Computed values

Calculations on the (111) surface of Rh in Fm-3m with RPA, on RPBE's structures yield an adsorption energy of CO in the RPA of -1.53 eV. Calculations on the (100) surface of RhSn in P213 (sites: 2) with RPA, on RPBE's structures yield an adsorption energy of CO in the RPA of -1.20 eV. Calculations on the Ti₄GaN₂(001) surface in Cmcm, No. 63 with RPA, on RPBE's structures yield an adsorption energy of CO in the RPA of -1.91 eV. With RPA, on RPBE's structures, we obtain for the Hf₄Zr₇TaN₁₂(001) surface in C2/m, No. 12 (sites: 2) an adsorption energy of CO in the RPA of -0.47 eV. Calculations on the (0001) surface of PdAg4Au7 in P3m1 (sites: 1) with RPA, on RPBE's structures yield an adsorption energy of CO in the RPA of -0.02 eV. With the study of adsorption in the RPA (on RPBE's orbitals and r²SCAN+rVV10's structures), we obtain for the MgTiN₂(10-14) surface in R-3m, No. 166 (sites: 2) an adsorption energy of CO in the RPA of -0.19 eV and an energy of CO on one atom less that at its best other site, in the RPA of -0.57 eV. Calculations on the Ti₂Zn₅Al(101) surface in I4/mmm, No. 139 (sites: 2) with RPA, on RPBE's structures yield an adsorption energy of CO in the RPA of -1.17 eV. With the study of adsorption in the RPA (on RPBE's orbitals and r²SCAN+rVV10's structures), we obtain for the ordered MgHf₀.₅Ti₀.₅N₂(20-1) surface in C2/c, No. 15 (sites: 2) an adsorption energy of CO in the RPA of -0.25 eV and an energy of CO on one atom less that at its best other site, in the RPA of -0.17 eV. Calculations on the (0001) surface of Ni2ZnGe3 in R-3m (sites: 2) with RPA, on RPBE's structures yield an adsorption energy of CO in the RPA of -0.18 eV. Calculations on the (011) surface of orthorhombic PtSi in Pnma (sites: 2) with RPA, on RPBE's structures yield an adsorption energy of CO in the RPA of -0.15 eV. With the study of adsorption in the RPA (on RPBE's orbitals and r²SCAN's structures), we obtain for the alpha-zinc diphosphide(001) surface in P4₃2₁2, No. 96 (sites: 1) an adsorption energy of CO in the RPA of -0.23 eV. Calculations on the (010) surface of La2Rh2Au in Cmmm with RPA, on RPBE's structures yield an adsorption energy of CO in the RPA of -1.20 eV. With RPA, on RPBE's structures, we obtain for the HfNbC₂(10-14) surface in R-3m, No. 166 (sites: 2) an adsorption energy of CO in the RPA of -0.54 eV. With RPA, on RPBE's structures, we obtain for the Sc₂Hf₅NbN₈(001) surface in I4/mmm, No. 139 (sites: 2) an adsorption energy of CO in the RPA of -1.20 eV. Calculations on the Ni₃GeSi₅(0001) surface in P3m1, No. 156 (sites: 2) with RPA, on RPBE's structures yield an adsorption energy of CO in the RPA of 0.06 eV. Calculations on the Sc₅Zr₂WN₈(100) surface in C2/m, No. 12 (sites: 2) with RPA, on RPBE's structures yield an adsorption energy of CO in the RPA of -1.42 eV. With the study of adsorption in the RPA (on RPBE's orbitals and r²SCAN's structures), we obtain for the (0001) surface of Ca2BeZn3P4 in P-3m1 (sites: 1) an adsorption energy of CO in the RPA of -0.35 eV. Calculations on the Hf₂Ti₂RuIr₃(001) surface in Amm2, No. 38 (sites: 2) with RPA, on RPBE's structures yield an adsorption energy of CO in the RPA of -1.69 eV. Calculations on the TiMoGa₆(010) surface in Cmcm, No. 63 with RPA, on RPBE's structures yield an adsorption energy of CO in the RPA of -1.58 eV. With RPA, on RPBE's structures, we obtain for the (110) surface of Ni2GaAl in Fm-3m (sites: 2) an adsorption energy of CO in the RPA of -0.80 eV. Calculations on the ReIrAl₃(010) surface in Cmcm, No. 63 (sites: 2) with RPA, on RPBE's structures yield an adsorption energy of CO in the RPA of -0.42 eV. With RPA, on RPBE's structures, we obtain for the ScMg₂Ir₂(001) surface in I4/mmm, No. 139 (sites: 2) an adsorption energy of CO in the RPA of -0.19 eV. Calculations on the (111) surface of NbZn2Al in P4/mmm (sites: 2) with RPA, on RPBE's structures yield an adsorption energy of CO in the RPA of -1.76 eV. With RPA, on RPBE's structures, we obtain for the (001) surface of CoCu2In3 in Cmmm (sites: 2) an adsorption energy of CO in the RPA of -1.43 eV. With RPA, on RPBE's structures, we obtain for the (0001) surface of Sr2IrZn in R3m an adsorption energy of CO in the RPA of -0.79 eV. Calculations on the Ba₂PdGeSi₂(111) surface in Fmmm, No. 69 with RPA, on RPBE's structures yield an adsorption energy of CO in the RPA of -0.73 eV. Calculations on the BaAg₅(10-11) surface in P6/mmm, No. 191 (sites: 2) with RPA, on RPBE's structures (remark: relaxed again to a volume 9% larger than its try's) yield an adsorption energy of CO in the RPA of -0.09 eV. With the study of adsorption in the RPA (on RPBE's orbitals and r²SCAN+rVV10's structures), we obtain for the WFeGe(110) surface in F-43m, No. 216 (sites: 1) an adsorption energy of CO in the RPA of -2.11 eV. Calculations on the Pt₂CuIn(111) surface in P4/mmm, No. 123 (sites: 2) with RPA, on RPBE's structures yield an adsorption energy of CO in the RPA of -1.16 eV. With RPA, on RPBE's structures, we obtain for the (110) surface of chalcopyrite ZnSiAs2 in I-42d (sites: 1) an adsorption energy of CO in the RPA of -0.08 eV. With RPA, on RPBE's structures, we obtain for the (100) surface of Ni3InSnS2 in P2/m an adsorption energy of CO in the RPA of -1.31 eV. Calculations on the rock-salt hafnium mononitride(100) surface in Fm-3m, No. 225 (sites: 2) with RPA, on RPBE's structures yield an adsorption energy of CO in the RPA of -0.79 eV.